compound  symmetry  system  theory  volume [Å³/atom]
Sr2TiSnO6  I4/m  external pressure of 8 GPa  SevenNet-0 (machine-learned potential)  12.4